Crystal; Space group; Case; lab value; Theory; Result
cubic Lu2AgZn; Fm-3m; (110) facet; -; DFT (r2SCAN); work function 3.7 eV
hexagonal Sr10O(AsO4)6; P-6; -; -; DFT (r2SCAN); volume 16 Å³/atom
V4W5S; Cmcm; -; -; DFT (PBEsol); magnetic moment 0.0 μB/atom
orthorhombic MgGeP2; Pna21; -; MgGeP2 (sphalerite, F-43m): band gap = 2.0 eV; hybrid DFT (HSE06); calculated least direct gap 2.37 eV